DFT results

compound, case, theory, remark, result
"TiN(111), with a full layer of O in the places of the next N, and H on one O in three", "surface O atom (bonded to 3 Ti; 0.1 Å below the adsorbate-free surface's top heavy atom) beside reacted atomic H (turned into H2 (with H from the slab, with no bond to the surface)), coverage 1.08 per nm²", r2SCAN+rVV10, an idealized termination; other products may be lower, d_min(O–Ti) 1.96 Å; longest O–Ti bond 1.97 Å
clean rutile-TiO2(110) slab, "surface O atom (bonded to 3 Ti, and to Hf of the adsorbate; 1.1 Å below the adsorbate-free surface's top heavy atom) beside the adsorbed product of the step HfCl4 → HfCl3* + Cl*, adsorbate coverage of 0.87 per nm²", r2SCAN+rVV10, the product may have lower forms, d_min(O–Ti) 1.98 Å; longest O–Ti bond 2.19 Å; substrate–adsorbate bond distance d(O–Hf) 2.32 Å
"bare tetragonal SrTiO3(001), TiO2-ended", surface O atom (bonded to 2 Ti and 4 Sr; 1.9 Å below the surface's top heavy atom; one of 8 alike), r2SCAN+rVV10, the real surface's full reconstruction is left out, d_min(O–Ti) 1.85 Å; longest O–Ti bond 1.96 Å; d_min(O–Sr) 2.72 Å; longest O–Sr bond 2.79 Å